With r2SCAN+D4, we obtain for PSCl3 in P63mc, no. 186 a density of 1.86 g cm⁻³ and an energy above the convex hull of competing phases of 17 meV atom⁻¹.

With DFT (PBE), we obtain for FeIr2Sb2 in P-6m2, no. 187 a density of 12.89 g cm⁻³, an energy above the convex hull of competing phases of 376 meV atom⁻¹, an E_coh of 4.87 eV/atom and a total DOS at the Fermi energy of 0.60 per eV per atom.

With r2SCAN+rVV10, we obtain for Pa2O3Cl4 in C2/m, no. 12 a density of 5.23 g cm⁻³, an energy above the convex hull of competing phases of 2 meV atom⁻¹ and an E_coh of 6.06 eV/atom.

With DFT (r2SCAN), we obtain for CsVMo2O8 in P-3m1 a density of 3.71 g cm⁻³ and an E_coh of 5.59 eV/atom.

Calculations on BaGa2As2 in P21/c, no. 14 with r2SCAN+rVV10 yield a density of 5.56 g cm⁻³, an energy above the convex hull of competing phases of -30 meV atom⁻¹ and an E_coh of 3.70 eV/atom. Measurements on BaGa2As2 (phase not stated) find a density of 5.53 g/cm³ (200 K, calculated from X-ray cell).

With DFT (r2SCAN), we obtain for Cs2LiVS4 in Fddd a density of 3.00 g cm⁻³, an energy above the convex hull of competing phases of -42 meV atom⁻¹ and an E_coh of 3.85 eV/atom.

With r2SCAN+rVV10, we obtain for Cs2AgFeCl6 in Fm-3m a density of 4.03 g cm⁻³ and an E_coh of 3.39 eV/atom.

With DFT (PBE), we obtain for Ti6RhIn in Pm-3, no. 200 a density of 6.20 g cm⁻³, an energy above the convex hull of competing phases of 53 meV atom⁻¹, an E_coh of 5.21 eV/atom and a total DOS at the Fermi energy of 1.51 per eV per atom.

Calculations on Li5ZnSnSb in R3m, no. 160 with r2SCAN+rVV10 yield a density of 4.15 g cm⁻³, an energy above the convex hull of competing phases of 17 meV atom⁻¹ and an E_coh of 2.53 eV/atom.

With DFT (r2SCAN), we obtain for Na4P2O7 in P1, no. 1 a density of 2.59 g cm⁻³ and an E_coh of 4.77 eV/atom. Experimentally, Na4P2O7 (P212121) has a density of 2.45 g/cm³ (given as specific gravity).

Calculations on ScMoI2Cl4 in Pmma, no. 51 with r2SCAN+U yield a density of 3.29 g cm⁻³.

Calculations on YCoC in P42/mmc, no. 131 (no spin) with DFT (r2SCAN) yield a density of 5.91 g cm⁻³, an E_coh of 5.80 eV/atom and a total DOS at the Fermi energy of 0.68 per eV per atom.

With r2SCAN+rVV10, we obtain for BaZrSe3 in P-1 a density of 5.22 g cm⁻³, an energy above the convex hull of competing phases of 70 meV atom⁻¹ and an E_coh of 5.16 eV/atom.

With r2SCAN+D4, we obtain for AsHBr2 in P21 a density of 3.99 g cm⁻³.

With r2SCAN+rVV10, we obtain for LiCaC2N in P63mc, no. 186 a density of 2.24 g cm⁻³, an energy above the convex hull of competing phases of -31 meV atom⁻¹ and an E_coh of 5.36 eV/atom.

With DFT (r2SCAN), we obtain for Ba2NiIrO6 in Fm-3m, no. 225 a density of 7.96 g cm⁻³ and an E_coh of 5.21 eV/atom.

Calculations on RbScCr4Te8 in C2/m, no. 12 with DFT (r2SCAN) yield a density of 5.62 g cm⁻³, an energy above the convex hull of competing phases of 23 meV atom⁻¹ and an E_coh of 3.37 eV/atom.

With DFT (PBE), we obtain for Re3S3ICl2 in P-1, no. 2 a density of 5.10 g cm⁻³ and an E_coh of 4.71 eV/atom.

Calculations on MgNi3H in Pm-3m, no. 221 with DFT (r2SCAN) yield a density of 6.88 g cm⁻³, an energy above the convex hull of competing phases of 47 meV atom⁻¹, an E_coh of 3.71 eV/atom and a total DOS at the Fermi energy of 0.56 per eV per atom.

Calculations on BaAg4Te3 in Cmcm, no. 63 with r2SCAN+rVV10 yield a density of 7.14 g cm⁻³ and an E_coh of 3.38 eV/atom.

With DFT (r2SCAN), we obtain for Gd6TeO12 in R-3 a density of 7.78 g cm⁻³ and an E_coh of 6.47 eV/atom.

Calculations on NaRhGeO4 in Pmmn with DFT (r2SCAN) yield a density of 5.15 g cm⁻³, an energy above the convex hull of competing phases of -6 meV atom⁻¹ and an E_coh of 4.69 eV/atom.

Calculations on Sc(OH)2Br in P-3m1, no. 164 with r2SCAN+rVV10 yield a density of 3.03 g cm⁻³, an energy above the convex hull of competing phases of 64 meV atom⁻¹ and an E_coh of 4.71 eV/atom.

With DFT (PBE), we obtain for Na2BeB2O5 in C2/c, no. 15 a density of 2.38 g cm⁻³, an energy above the convex hull of competing phases of -17 meV atom⁻¹ and an E_coh of 5.77 eV/atom.